Computed values

Within DFT (r2SCAN), monoclinic Mg2Pt2Al3 [C2/m] is found to have a bare Drude plasma energy of 5.34 eV, a smallest principal Drude plasma energy ħω_p of 3.50 eV, a lowest plasmon excitation energy of 17.32 eV, a −ε_1/ε_2 at 633 nm of 0.09, a solar-weighted absorptance of an optically thick sample of 38 % and a daylight transmission at 10 nm thickness of 25 %.
Within DFT (r2SCAN), tetragonal CaLa2Al [P4/mmm] is found to have a bare Drude plasma energy of 2.09 eV, a smallest principal Drude plasma energy ħω_p of 1.78 eV, a lowest plasmon excitation energy of 10.49 eV, a −ε_1/ε_2 at 633 nm of 0.50, a solar-weighted absorptance of an optically thick sample of 41 % and a daylight transmission at 10 nm thickness of 33 %.
orthorhombic La2NiRh2 [Cmce] was studied in DFT (r2SCAN), where its bare Drude plasma energy equals 2.45 eV, its smallest principal Drude plasma energy ħω_p equals 2.37 eV, its lowest plasmon excitation energy equals 10.33 eV, its solar-weighted absorptance of an optically thick sample equals 44 %, its daylight transmission at 10 nm thickness equals 20 % and its hyperbolic bandwidth equals 0.00 eV.
monoclinic Pd8AuGa2 [C2/m] was studied in DFT (r2SCAN), where its bare Drude plasma energy equals 4.66 eV, its smallest principal Drude plasma energy ħω_p equals 4.17 eV, its −ε_1/ε_2 at 633 nm equals 0.50, its solar-weighted absorptance of an optically thick sample equals 34 %, its daylight transmission at 10 nm thickness equals 27 % and its hyperbolic bandwidth equals 0.00 eV.
Within DFT (r2SCAN), tetragonal BaSr2CaPt [P4/mmm] is found to have a bare Drude plasma energy of 2.61 eV, a smallest principal Drude plasma energy ħω_p of 2.46 eV, a lowest plasmon excitation energy of 7.16 eV, a −ε_1/ε_2 at 633 nm of 0.30, a solar-weighted absorptance of an optically thick sample of 46 % and a daylight transmission at 10 nm thickness of 43 %.
Within r2SCAN+U, tetragonal BaLa2Mn2O7 [I4/mmm] is found to have a bare Drude plasma energy of 2.23 eV, a smallest principal Drude plasma energy ħω_p of 0.27 eV, a lowest plasmon excitation energy of 11.69 eV, a solar-weighted absorptance of an optically thick sample of 76 %, a daylight transmission at 10 nm thickness of 84 % and a hyperbolic bandwidth of 0.63 eV.
tetragonal NbNi2Ir [P4/mmm] was studied in DFT (r2SCAN), where its bare Drude plasma energy equals 3.06 eV, its lowest plasmon excitation energy equals 15.71 eV, its solar-weighted absorptance of an optically thick sample equals 37 %, its daylight transmission at 10 nm thickness equals 8 %, its hyperbolic bandwidth equals 0.00 eV and its average imaginary part of the interband relative permittivity (800–2500 nm) equals 39.
Within DFT (r2SCAN), monoclinic Hf3Ga2Al4 [C2/m] is found to have a bare Drude plasma energy of 2.97 eV, a smallest principal Drude plasma energy ħω_p of 2.69 eV, a lowest plasmon excitation energy of 16.38 eV, a solar-weighted absorptance of an optically thick sample of 43 %, a daylight transmission at 10 nm thickness of 20 % and a hyperbolic bandwidth of 0.00 eV.